Computed values

With MACE-MPA-0 (machine-learned potential), we obtain for Ta4CrMo in Amm2 a compression modulus of 246 GPa.
With HSE, we obtain for Zn₃STe₂ in P3m1 (+1% [11̄00] uniaxial strain) a unit cell dimension a of 4.204 angstrom, a lattice parameter c of 20.51 angstrom, a density ρ of 5.148 g/cm³, a mean NN distance of 2.503 angstrom, a distance from sulfur to the closest atom in its first coordination shell of 2.347 angstrom and a longest S–neighbour distance in the first coordination sphere of 2.516 angstrom.
Calculations on Fe2NiPdTe8 in C2/m with r²SCAN (remark: doubtful: it includes the strain energy of another functional's geometry) yield a formation energy per atom of -0.1 eV atom⁻¹.
Calculations on dihafnium sulfide in P6₃/mmc (-2.4% axial strain along [11̄00] at fixed cross-section) with HSE12s+SOC yield a calculated band gap of 0.0 eV.
With SevenNet-l3i5 (machine-learned potential), we obtain for Na₂ThF₆ in Immm a shear modulus (VRH average) of 20.71 GPa, a Hill-averaged Young's modulus of 53.27 GPa, a Poisson's ratio νH in the Hill approximation of 0.286, a polycrystalline longitudinal elastic wave velocity vl of 3.796 km s⁻¹, a vt (polycrystal) of 2.079 km s⁻¹ and a Debye temperature ΘD from the average sound velocity of 279.2 K.
Calculations on ScCoC2 in Amm2 with GGA-PBEsol yield an electronic density of states near the Fermi level (within about 0.2 eV) of 0.392 states/eV per atom, a shear modulus (VRH average) of 105.5 GPa, a Hill-averaged Young's modulus of 268.6 GPa, a Poisson's ratio νH in the Hill approximation of 0.272, a polycrystalline longitudinal elastic wave velocity vl of 8.060 km s⁻¹ and a vt (polycrystal) of 4.508 km s⁻¹.
Calculations on Ni₃PdTe₈ in C2/m with MACE-MPA-0 (machine-learned potential) yield a compression modulus of 44 GPa.
With GGA-PBEsol, we obtain for MnHg₃S₂Te₂ in R3̄m a magnetic moment of 0.6 μB per atom.